Computed values

MoPt3 (P63/mmc, #194) by revTPSS (remark: doubtful: it includes the strain energy of another functional's geometry) -> ΔHf -0.24 eV/atom
NiSn2 (Pnma, #62), (010) surface, 4.0 Å thick film by r2SCAN meta-GGA -> mean NN distance 2.504 Å, distance between the top and bottom atomic planes of the slab 2.335 Å, minimum atomic pair distance r_min 2.422 Å
AgZn2AlS4 (I-42m, #121), Zn-site Au, site fraction 1/8 by DFT (PBEsol) -> net spin magnetic moment per cell 0.912 μB, max. atomic spin moment ms 0.180 μB
MnRhAsO (P4/nmm, #129), neutral missing Mn atom, calculated in a cell of 32 atoms by r2SCAN meta-GGA -> DOS within ~0.4 eV of EF 0.190 states/eV per atom, spin polarization near EF 29.44 %, net spin magnetic moment per cell 5.425 μB, max. atomic spin moment ms 4.151 μB
LaRhGa5 (P4/mmm, #123), neutral missing La atom, 28-atom host supercell, chemical potentials taken from the elemental phases by HSE06 hybrid DFT (remark: doubtful: it includes the strain energy of another functional's geometry) -> formation enthalpy 3.72 eV
PtAg (P-3m1), (0001) surface, 9.5 Å film by N12 (remark: doubtful: it includes the strain energy of another functional's geometry) -> surface formation energy 1.00 J/m²
Hf2PdCu2 (P4/mbm, #127), (100) surface, 13.6 Å thick film by r2SCAN+D3(BJ)-ATM -> surface formation energy 2.25 J/m²
Y2Pd2Cu3 (C2/m, #12), (100) surface, 8.9 Å thick film by DFT (PBEsol) -> DOS within ~0.2 eV of EF 0.533 states/eV per atom